Simulation summary

According to r2SCAN0, cubic SnHfF6 (space group Fm-3m, No. 225) (anion: F) has a hydrolysis reaction energy ΔE for HF generation of 0.31 eV per H₂O.
At the DFT (r2SCAN) level, orthorhombic InOF (space group Fddd, No. 70) (anion: F) shows a hydrolysis reaction energy ΔE for HF generation of 0.34 eV per H₂O.